Computed values

According to r2SCAN+U+rVV10, CdI2-type TiCl₂ [No. 164] has a density of 2.86 g/cm³. In the lab, it shows a density of 3.15 g/cm³ (CdI2 type, high-temperature modification, powder, X-ray density).
At the r2SCAN meta-GGA level, Na₂Mo₅O₁₆ [No. 42] shows a density of 4.35 g/cm³ and a cohesive energy of 5.37 eV/atom.
At the DFT (PBE) level, Mg₃Pd [No. 63] shows a density of 3.69 g/cm³, a cohesive energy of 2.45 eV/atom and a states at Fermi level of 0.38 per eV per atom.
At the r2SCAN meta-GGA level, CsCoO₂ [No. 122] shows a density of 5.24 g/cm³, an energy above competing phases of 34 meV/atom and a cohesive energy of 4.19 eV/atom.
At the r2SCAN meta-GGA level, Li5Be2Cd3P5 [C2] shows a density of 3.72 g/cm³, an energy above competing phases of 58 meV/atom and a cohesive energy of 2.93 eV/atom.
At the r2SCAN meta-GGA level, Na₅Fe₃O₈ [No. 12] shows a density of 4.04 g/cm³, an energy above competing phases of 58 meV/atom and a cohesive energy of 4.28 eV/atom.
At the r2SCAN meta-GGA level, Na3VO4 [P-43n] shows a density of 2.77 g/cm³ and a cohesive energy of 4.70 eV/atom. In experiments on Na3VO4 (cubic), the density is 2.722 g/cm³.
According to DFT (PBE), PbSe [No. 140] has a density of 8.50 g/cm³, an energy above competing phases of 206 meV/atom, a cohesive energy of 3.14 eV/atom and a states at Fermi level of 0.15 per eV per atom. In experiments on PbSe (Fm-3m), the cohesive energy is 523 kJ/mol (heats of formation). In experiments on PbSe (rock salt, Fm-3m), the density is 8.26 g/cm³.
According to DFT (PBE), V3S4 [C2/m] has a density of 4.31 g/cm³, an energy above competing phases of 15 meV/atom, a cohesive energy of 5.07 eV/atom and a states at Fermi level of 0.38 per eV per atom.
According to r2SCAN meta-GGA, Ba₅Bi₂O₉Cl₂ [No. 166] has a density of 5.51 g/cm³, an energy above competing phases of 16 meV/atom and a cohesive energy of 4.66 eV/atom.
According to r2SCAN meta-GGA, BiAuS2 [R-3m] has a density of 8.97 g/cm³, an energy above competing phases of 227 meV/atom and a cohesive energy of 2.99 eV/atom.
According to r2SCAN meta-GGA, Sr₂Ac₂Fe₄O₁₁ [No. 123] has a density of 6.94 g/cm³, an energy above competing phases of 39 meV/atom and a cohesive energy of 5.75 eV/atom.
According to r2SCAN+U+rVV10, RbVO2 [I-42d] has a density of 4.20 g/cm³ and an energy above competing phases of 98 meV/atom.
According to r2SCAN meta-GGA, TlAg2BS3 [Pmmn] has a density of 5.71 g/cm³, an energy above competing phases of 23 meV/atom and a cohesive energy of 3.61 eV/atom.
At the r2SCAN meta-GGA level, LiMgB [No. 194] shows a density of 1.57 g/cm³, an energy above competing phases of 33 meV/atom, a cohesive energy of 3.28 eV/atom and a states at Fermi level of 0.21 per eV per atom.
At the optB86b-vdW level, HgSnF₈ [No. 2] shows a density of 5.45 g/cm³ and an energy above competing phases of 71 meV/atom.